First-principles data

scalar-relativistic PBE0 run on isolated Kr⁰–Sr⁰ atom pair, most stable electronic state found within the spin-unrestricted approach (remark: unlike r2SCAN's) finished: net number of unpaired spins (1.3 Å apart) = 2
scalar-relativistic LDA run on isolated P⁰–Sb⁰ atom pair, most stable electronic state found within the spin-unrestricted approach (remark: unlike r2SCAN's) finished: net number of unpaired spins (0.45 Å apart) = 0.00
scalar-relativistic ωB97M-V run on isolated Mo⁰–Bi⁰ atom pair, most stable electronic state found within the spin-unrestricted approach (remark: unlike r2SCAN's) finished: net number of unpaired spins (0.5 Å apart) = 3, net number of unpaired spins (1.5 Å apart) = 1
scalar-relativistic CCSD(T) run on isolated Li⁰–Lu⁰ atom pair, most stable electronic state found within the spin-unrestricted approach (remark: unlike r2SCAN's) finished: net number of unpaired spins (0.125 Å apart) = 4, net number of unpaired spins (0.35 Å apart) = 2
scalar-relativistic r2SCAN run on isolated Li⁰–S⁰ atom pair, most stable electronic state found within the spin-unrestricted approach finished: net number of unpaired spins (0.25 Å apart) = 1, net number of unpaired spins (0.3 Å apart) = 1, net number of unpaired spins (0.35 Å apart) = 1, net number of unpaired spins (0.4 Å apart) = 1, net number of unpaired spins (0.45 Å apart) = 1, net number of unpaired spins (0.5 Å apart) = 1
scalar-relativistic r2SCAN run on isolated La⁰–Hf⁰ atom pair, most stable electronic state found within the spin-unrestricted approach (remark: spin-contaminated, so the true ground state's may differ) finished: net number of unpaired spins (0.7 Å apart) = 1, net number of unpaired spins (0.8 Å apart) = 1
scalar-relativistic r2SCAN run on isolated Nb⁰–Pd⁰ atom pair, most stable electronic state found within the spin-unrestricted approach finished: net number of unpaired spins (0.8 Å apart) = 3, net number of unpaired spins (0.9 Å apart) = 3, net number of unpaired spins (1 Å apart) = 3, net number of unpaired spins (1.1 Å apart) = 3, net number of unpaired spins (1.2 Å apart) = 3, net number of unpaired spins (1.3 Å apart) = 3
scalar-relativistic r2SCAN run on isolated B⁰–V⁰ atom pair, most stable electronic state found within the spin-unrestricted approach (remark: spin-contaminated, so the true ground state's may differ) finished: net number of unpaired spins (0.125 Å apart) = 0.00, net number of unpaired spins (0.15 Å apart) = 0.00, net number of unpaired spins (0.2 Å apart) = 0.00, net number of unpaired spins (0.25 Å apart) = 0.00, net number of unpaired spins (0.3 Å apart) = 0.00, net number of unpaired spins (0.35 Å apart) = 0.00
scalar-relativistic r2SCAN run on isolated Ag⁰–Cd⁰ atom pair, most stable electronic state found within the spin-unrestricted approach finished: net number of unpaired spins (0.35 Å apart) = 5, net number of unpaired spins (0.4 Å apart) = 3, net number of unpaired spins (0.45 Å apart) = 3, net number of unpaired spins (0.5 Å apart) = 7, net number of unpaired spins (0.6 Å apart) = 1, net number of unpaired spins (0.7 Å apart) = 1
scalar-relativistic MP2 run on isolated Y⁰–Hg⁰ atom pair, most stable electronic state found within the spin-unrestricted approach (remark: unlike r2SCAN's) finished: net number of unpaired spins (0.4 Å apart) = 1, net number of unpaired spins (2.4 Å apart) = 1
scalar-relativistic MP2 run on isolated Xe⁰–La⁰ atom pair, most stable electronic state found within the spin-unrestricted approach (remark: less sure, as one determinant describes the pair poorly; unlike r2SCAN's) finished: net number of unpaired spins (1.4 Å apart) = 1
scalar-relativistic r2SCAN run on an isolated pair of neutral Li and C atoms, lowest electronic state found, spin-unrestricted finished: net number of unpaired spins (0.25 Å apart) = 1, net number of unpaired spins (0.3 Å apart) = 1, net number of unpaired spins (0.35 Å apart) = 1, net number of unpaired spins (0.4 Å apart) = 1, net number of unpaired spins (0.45 Å apart) = 1, net number of unpaired spins (0.5 Å apart) = 1
scalar-relativistic r2SCAN run on isolated Ne⁰–Tl⁰ atom pair, most stable electronic state found within the spin-unrestricted approach finished: net number of unpaired spins (0.25 Å apart) = 3, net number of unpaired spins (0.3 Å apart) = 3, net number of unpaired spins (0.35 Å apart) = 3, net number of unpaired spins (0.4 Å apart) = 3, net number of unpaired spins (0.45 Å apart) = 3, net number of unpaired spins (0.5 Å apart) = 3
scalar-relativistic PBE0 run on isolated Sc⁰–Tc⁰ atom pair, most stable electronic state found within the spin-unrestricted approach (remark: unlike r2SCAN's) finished: net number of unpaired spins (0.4 Å apart) = 2
scalar-relativistic r2SCAN run on isolated Ar⁰–In⁰ atom pair, most stable electronic state found within the spin-unrestricted approach finished: net number of unpaired spins (0.6 Å apart) = 1, net number of unpaired spins (0.7 Å apart) = 1, net number of unpaired spins (0.8 Å apart) = 1, net number of unpaired spins (0.9 Å apart) = 1, net number of unpaired spins (1 Å apart) = 1, net number of unpaired spins (1.1 Å apart) = 1
scalar-relativistic ωB97M-V run on isolated Co⁰–In⁰ atom pair, most stable electronic state found within the spin-unrestricted approach (remark: unlike r2SCAN's) finished: net number of unpaired spins (0.3 Å apart) = 2, net number of unpaired spins (1.2 Å apart) = 2